Computed values

Compound, Space group, Theory, Shear modulus G [GPa], E [GPa]
Ti3SiO, #63, DFT-r2SCAN, 101, 256
Zn3TeO4F4, #10, r2SCAN+rVV10, 53, 141
Mg5Cd3Hf3SnO16, #1, r2SCAN+rVV10, 56, 148
Sn3O4 (tritin tetroxide), #135, r2SCAN+rVV10, 17, 48
Na2Ir2O7, #109, DFT-r2SCAN, 69, 178
Sm18Si4As17, #166, DFT-r2SCAN, 53, 130
IrSb2, #205, r2SCAN+rVV10, 28, 79
Mo4PdAuN2, P-3m1, DFT-r2SCAN, 75, 205